First-principles data

With HSE06 + spin-orbit coupling, we obtain for Ca2GaGeN [P2_1/m, #11] a undoped Seebeck coefficient (300 K) of 361 μV/K, a undoped Seebeck coefficient (600 K) of 207 μV/K and a undoped Seebeck coefficient (900 K) of 162 μV/K.
Calculations on Sr3Mn2HfO9 [P-3m1] with r2SCAN+U (remark: has imaginary modes; without LO-TO splitting) yield a top optical phonon of 849 cm⁻¹.
With HSE06 + spin-orbit coupling, we obtain for conduction-band electrons in Ca4SnS5 [I4, #79] a Seebeck coefficient at 300 K (doping 1e+18 per cm³) of -548 μV/K, a Seebeck coefficient at 300 K (doping 1e+19 per cm³) of -356 μV/K, a Seebeck coefficient at 300 K (doping 1e+20 per cm³) of -204 μV/K and a Seebeck coefficient at 300 K (doping 1e+21 per cm³) of -62 μV/K.
With r²SCAN, we obtain for Ca2Zr7O16 [R-3, #148] a rms displacement at 298 K (Ca, c) of 0.078 Å, a rms displacement at 298 K (Ca, perpendicular to c) of 0.088 Å, a rms displacement at 298 K (Zr, c) of 0.057 Å, a rms displacement at 298 K (Zr, perpendicular to c) of 0.057 Å, a rms displacement at 298 K (O, c) of 0.076 Å and a rms displacement at 298 K (O, perpendicular to c) of 0.076 Å.
With r²SCAN, we obtain for FeSn2 [I4/mcm] (at 300 K) a frequency below which heat is carried (50%) of 53 cm-1 and a frequency below which heat is carried (90%) of 139 cm-1.
Calculations on wurtzite-stannite copper cadmium germanium sulfide [Pmn2_1, #31] with r²SCAN yield a rms displacement at 298 K (Ge, a) of 0.089 Å, a rms displacement at 298 K (Ge, b) of 0.088 Å, a rms displacement at 298 K (Ge, c) of 0.086 Å, a rms displacement at 298 K (S, a) of 0.099 Å, a rms displacement at 298 K (S, b) of 0.099 Å and a rms displacement at 298 K (S, c) of 0.095 Å.
Calculations on the C 1s core level of 2H-SiC [P63mc] (reference: graphite, in space group 194) with r²SCAN yield a binding energy from the valence band top of 281.68 eV, a binding energy shift of -2.72 eV, an initial state part of the shift of -2.60 eV and a screening part of the shift of -0.12 eV.
With r²SCAN, we obtain for wurtzite-kesterite CZSiS a largest shear thickness coupling k2 of 0.5 %, a largest clamped film e31f of 0.19 C/m² and a largest harvesting figure of 0.5 GPa.
Calculations on conduction-band electrons in ordered Cd0.5Zn0.5S [P-4m2, #115] with HSE06 + spin-orbit coupling yield a Seebeck coefficient at 300 K (doping 1e+18 per cm³) of -280 μV/K, a Seebeck coefficient at 300 K (doping 1e+19 per cm³) of -111 μV/K and a Seebeck coefficient at 300 K (doping 1e+20 per cm³) of -29 μV/K.
With r2SCAN + spin-orbit coupling, we obtain for conduction-band electrons in Y3Si6N11 [P4bm, #100] a highest power factor over relaxation time (300 K) of 9.8 ×10¹⁰ W/(m K² s), a highest power factor over relaxation time (600 K) of 13 ×10¹⁰ W/(m K² s) and a highest power factor over relaxation time (900 K) of 13 ×10¹⁰ W/(m K² s).
Calculations on A15 Ta3Sn (absolute temperature 600 K) with r²SCAN yield a frequency below which heat is carried (50%) of 66 cm-1 and a frequency below which heat is carried (90%) of 142 cm-1.
Calculations on CrNbO4 [I41md] with r2SCAN+U yield a vibrational free energy (50 K) of 73 meV/atom, a vibrational free energy (100 K) of 72 meV/atom, a vibrational free energy (200 K) of 65 meV/atom, a vibrational free energy (298 K) of 52 meV/atom, a vibrational free energy (600 K) of -24 meV/atom and a vibrational free energy (1000 K) of -179 meV/atom.
Calculations on mobile holes (h⁺) in GeAs2O7 [P-1, #2] with HSE06 + spin-orbit coupling (remark: The holes are so heavy that they may hop rather than move in bands, which the calculation assumes) yield a Seebeck coefficient at 900 K (doping 1e+18 per cm³) of 809 μV/K, a Seebeck coefficient at 900 K (doping 1e+19 per cm³) of 610 μV/K, a Seebeck coefficient at 900 K (doping 1e+20 per cm³) of 412 μV/K and a Seebeck coefficient at 900 K (doping 1e+21 per cm³) of 213 μV/K.
With r2SCAN and HSE06, we obtain for Ba2RuF8 [C2/m, #12] a static permittivity of 6.
With HSE06 + spin-orbit coupling, we obtain for conduction-band electrons in AgMgGaTe3 [Cm, #8] a Seebeck coefficient at 300 K (doping 1e+18 per cm³) of -334 μV/K, a Seebeck coefficient at 300 K (doping 1e+19 per cm³) of -187 μV/K, a Seebeck coefficient at 300 K (doping 1e+20 per cm³) of -80 μV/K and a Seebeck coefficient at 300 K (doping 1e+21 per cm³) of -22 μV/K.
Calculations on CuAu-ordered Ga0.5Al0.5As (absolute temperature 600 K) with r²SCAN yield a lattice thermal conductivity of 19 W/(m K), an isotopically pure lattice thermal conductivity of 19 W/(m K), a lattice thermal conductivity in 100 nm grains of 9.1 W/(m K), a lattice thermal diffusivity of 11 mm²/s, an isochoric heat capacity of 1.77 MJ/(m³ K) and a heat capacity weighted anharmonic linewidth percent of frequency of 0.89.